## Sc2InGaN4 (P21/m), Ti substituting for Ga, 1 in 4
DFT (PBEsol) results
ΔE_sub: -3.05 eV

## Ga4ScAlN6 (Cm), P substituting for N (site 2 of 6), 1 in 18
DFT (PBE) results
ΔE_sub: 3.27 eV

## In4TeSe2S (P3m1), P substituting for S, 1 in 4
PBE+D3(BJ) results
ΔE_sub: 1.60 eV

## AlAs3GaIn (Pmm2, no. 25), substitutional Sn on the Al site (Sn(Al)), on 1 of 4 sublattice sites
r2SCAN meta-GGA results
remark: doubtful: it includes the strain energy of another functional's geometry
ΔE_sub: 1.83 eV

## LiScS2 (R-3m), P substituting for S, 1 in 26
r2SCAN meta-GGA results
ΔE_sub: 3.38 eV

## C3Ti2Zr (P-3m1, no. 164), substitutional P on the C site (P(C)) (next to 3 Ti and 3 Zr), on 1 of 12 sublattice sites
DFT (PBE) results
ΔE_sub: 0.58 eV

## AgC2KMo2 (P-6m2, no. 187), substitutional Cu on the Ag site (Cu(Ag)), on 1 of 4 sublattice sites
DFT (PBE) results
ΔE_sub: 0.19 eV

## Ba2O6PbZr (Fm-3m, no. 225), substitutional La on the Ba site (La(Ba)), on 1 of 8 sublattice sites
DFT (PBE) results
remark: doubtful: it includes the strain energy of another functional's geometry
ΔE_sub: -0.13 eV

## GeNbSb (P4/nmm, no. 129), substitutional Pb on the Sb site (Pb(Sb)), on 1 of 8 sublattice sites
DFT (PBE) results
remark: doubtful: it includes the strain energy of another functional's geometry
ΔE_sub: 0.89 eV

## arsenic telluride (C2/m, no. 12), substitutional I on the Te site (I(Te)) (site 2 of 3), on 1 of 18 sublattice sites
PBE+D3(BJ) results
remark: doubtful
ΔE_sub: -0.29 eV

## ordered Ge0.5Si2.5N4 (I-4, no. 82), substitutional Ga on the Si site (Ga(Si)) (site 1 of 2), on 1 of 10 sublattice sites
DFT-LDA results
remark: doubtful: it includes the strain energy of another functional's geometry
ΔE_sub: 3.34 eV

## AlCuNiRu (F-43m, no. 216), substitutional Pd on the Ni site (Pd(Ni)), on 1 of 8 sublattice sites
PET-OMat-S (machine-learned potential) results
ΔE_sub: 0.10 eV

## rocksalt lithium chloride, substitutional Se on the Cl site (Se(Cl)), on 1 of 27 sublattice sites
PBE+D3 results
remark: doubtful: it includes the strain energy of another functional's geometry
ΔE_sub: 3.87 eV

## Mo3NaSe3 (P63/m, no. 176), substitutional Ca on the Na site (Ca(Na)), on 1 of 4 sublattice sites
DFT (PBE) results
remark: doubtful: it includes the strain energy of another functional's geometry
ΔE_sub: -0.53 eV

## SrAlSnH (P3m1), Si substituting for Sn, 1 in 9
r2SCAN meta-GGA results
ΔE_sub: 0.21 eV

## NbSi4W (C2/m, no. 12), substitutional Re on the Nb site (Re(Nb)), on 1 of 6 sublattice sites
MACE-MPA-0 (machine-learned potential) results
ΔE_sub: 0.31 eV

## SnGeC2 (P3m1), Al substituting for Ge (site 2 of 2), 1 in 8
MACE-MPA-0 (machine-learned potential) results
ΔE_sub: -0.69 eV

## Hf2CN (C2), S substituting for C (site 3 of 3), 1 in 9
DFT (PBE) results
remark: doubtful
ΔE_sub: 0.90 eV

## ordered ZnSe0.5S0.5 (P-4m2, no. 115), substitutional P on the S site (P(S)), on 1 of 8 sublattice sites
MACE-MPA-0 (machine-learned potential) results
ΔE_sub: 1.38 eV

## PtTe (R-3m, no. 166), substitutional Au on the Pt site (Au(Pt)), on 1 of 14 sublattice sites
PBE+D3(BJ) results
ΔE_sub: 0.59 eV

## Pb3Se2Te (C2/m, no. 12), substitutional Na on the Pb site (Na(Pb)) (site 2 of 2), on 1 of 15 sublattice sites
DFT (PBE) results
remark: doubtful
ΔE_sub: -0.55 eV

## MoSSe (P-6m2, no. 187), substitutional Sb on the Mo site (Sb(Mo)) (next to 6 S), on 1 of 8 sublattice sites
DFT-LDA results
remark: doubtful: it includes the strain energy of another functional's geometry
ΔE_sub: 5.05 eV

## PbSb2Te4 (R-3m, no. 166), substitutional Cl on the Te site (Cl(Te)) (3-fold site), on 1 of 16 sublattice sites
r2SCAN+rVV10 results
ΔE_sub: -0.13 eV

## TaMoS2Se2 (P-6m2), As substituting for S, 1 in 8
DFT-LDA results
remark: doubtful: it includes the strain energy of another functional's geometry
ΔE_sub: 1.93 eV

## perovskite potassium magnesium fluoride (Pm-3m, no. 221), substitutional Al on the Mg site (Al(Mg)), on 1 of 7 sublattice sites
MACE-MPA-0 (machine-learned potential) results
ΔE_sub: 1.48 eV

## Mg2O3Zn (P2/m, no. 10), substitutional Al on the Zn site (Al(Zn)), on 1 of 8 sublattice sites
DFT (PBEsol) results
ΔE_sub: -1.61 eV

## Al5CuMoTa (P4/mmm, no. 123), substitutional Ge on the Al site (Ge(Al)) (next to 6 Al, 2 Cu, 2 Mo and 2 Ta), on 1 of 20 sublattice sites
PET-OMAD-S (machine-learned potential) results
ΔE_sub: 0.09 eV

## Cu2HgSe4Si (I-4, no. 82), substitutional In on the Si site (In(Si)), on 1 of 4 sublattice sites
r2SCAN meta-GGA results
remark: doubtful: it includes the strain energy of another functional's geometry
ΔE_sub: -0.29 eV

## AuLiTe (Fddd, no. 70), substitutional Mg on the Au site (Mg(Au)), on 1 of 8 sublattice sites
r2SCAN meta-GGA results
ΔE_sub: -0.80 eV

## S2Se2SnZr (P3m1, no. 156), substitutional Bi on the Sn site (Bi(Sn)), on 1 of 4 sublattice sites
PBE+D3(BJ) results
ΔE_sub: 1.12 eV

## ordered SnS1.5Se0.5 (Ima2, no. 46), substitutional Fe on the Sn site (Fe(Sn)) (next to 5 S and 1 Se), on 1 of 8 sublattice sites
SevenNet-l3i5 (machine-learned potential) results
ΔE_sub: 0.49 eV

## ordered Hf0.75Ti0.25N (Pm-3m, no. 221), substitutional vanadium on the Ti site, on 1 of 4 sublattice sites
SCAN results
remark: doubtful: it includes the strain energy of another functional's geometry
ΔE_sub: 1.73 eV